Computed values

With optB88-vdW//rev-vdW-DF2, we obtain for SiCl₄ adsorbed on the Si-terminated NbSi₂(10-12) surface precovered with 13.7 Si atoms/nm² (1.53 nm² surface supercell) (remark: the same calculation in rev-vdW-DF2 missed its lab check on clean surfaces; the layer has a lower arrangement that the search missed) an adsorption energy (negative if bound) of -0.58 eV and a change in adsorption energy from the clean surface (positive if weaker) of -0.07 eV.

Calculations on Si3H8 adsorbed on Si-terminated tetragonal WSi2(112) precovered with 14.5 Si per nm² (1.24 nm² cell) with optB88-vdW//rev-vdW-DF2 (remark: the same calculation in rev-vdW-DF2 missed its lab check on clean surfaces; the surface itself rearranges; the layer rearranges into a lower form than its reference; an adsorbed state may be short-lived; the search may have missed a lower arrangement of the layer) yield an adsorption energy (negative if bound) of -0.92 eV and a change in adsorption energy from the clean surface (positive if weaker) of -0.28 eV.

With r2SCAN+rVV10//rev-vdW-DF2, we obtain for SiH2Cl2 adsorbed on Si-terminated Mo3Si(110) precovered with 5.9 I per nm² (1.35 nm² cell) (remark: the same calculation in rev-vdW-DF2 missed its lab check on clean surfaces; an adsorbed state may be short-lived) an adsorption energy (negative if bound) of -0.29 eV.

Calculations on N₂ adsorbate on NiAl(100), Al-terminated with rev-vdW-DF2 (remark: this method missed its lab check) yield an adsorption energy (negative if bound) of -1.00 eV and a formation energy (against NH3(g) and H2(g)) of 0.68 eV.

Calculations on XeF2 adsorbed on amorphous HfO2 with 6.7 F per nm² (coverage 0.84 per nm², intact) with RPBE-D3//r2SCAN+rVV10 (remark: not checked against measurements; one small patch, and a learned potential made the glass; the surface is metastable, as it has a lower form; at best metastable, as a reacted form is lower in r2SCAN+rVV10) yield an adsorption energy (negative if bound) of -0.76 eV.

Calculations on MoCl₅ on alpha-cristobalite SiO₂(101) bearing 4.9 surface Si-CH₃ groups per nm² (adsorbed without dissociation, 0.61/nm²) with r2SCAN+rVV10 (remark: not checked against measurements; at best metastable, as a reacted form is lower in r2SCAN+rVV10) yield an adsorption energy (negative if bound) of -0.38 eV.

Calculations on Hf(NMe2)4 adsorbed on β-Si3N4(0001) with 6.0 Cl and 6.0 NH per nm² (coverage 0.67 per nm², intact) with rev-vdW-DF2//r2SCAN+rVV10 (remark: not checked against measurements) yield an adsorption energy (negative if bound) of -0.49 eV.

With RPBE//rev-vdW-DF2, we obtain for MoCp2Cl2 adsorbed on Mo(110) precovered with 5.7 CH3 per nm² (1.75 nm² surface supercell) (remark: the same calculation in rev-vdW-DF2 missed its lab check on clean surfaces; an adsorbed state may be short-lived) an adsorption energy (negative if bound) of 1.39 eV.